DFT results

formula; system; functional; remark; saddle-point energy relative to the initial site, ZPE not included [eV]
inward hopping of S atoms at the NiSi(111) surface with Ni/Si termination; axes b < a < c, 1.3 S atoms/nm², from its most stable site up to 2.15 Å deep to that 2.15 to 4.3 Å deep; r²SCAN+rVV10 on rescaled rev-vdW-DF2 geometries; "not checked against measurements; a whole plane shifted sideways, so it may depend on the slab's size; metastable, as a structure with a displaced host atom lies over 1 eV lower; the saddle leads to a state with a displaced host atom; not the effective barrier, as the route passes a lower minimum that would trap the atom"; 0.12